At the r2SCAN meta-GGA level, Ni<sub>6</sub>PPa<sub>2</sub>Ru<sub>2</sub> (#38) shows a formation enthalpy of -0.52 eV/atom.
According to r2SCAN meta-GGA, Ni<sub>2</sub>Sn (#194) has a formation enthalpy of -0.10 eV/atom.
According to DFT (PBE), inverse perovskite Ce<sub>3</sub>InN (NSP calculation) has a formation enthalpy of -0.79 eV/atom.
At the DFT (PBE) level, PtGeP (P213) shows a formation enthalpy of -0.43 eV/atom.
According to r2SCAN meta-GGA, GaPdY (#62) has a formation enthalpy of -0.94 eV/atom.
According to r2SCAN meta-GGA, HfLiMgPd (#129) has a formation enthalpy of -0.41 eV/atom.
As measured, SrBr2 (P4/n) has a formation enthalpy of -171 kcal/mol (298 K). At the r2SCAN meta-GGA level, beta-strontium dibromide shows a formation enthalpy of -2.41 eV/atom.
According to r2SCAN meta-GGA, Al<sub>2</sub>In<sub>2</sub>O<sub>7</sub>Zn (#160) has a formation enthalpy of -2.40 eV/atom.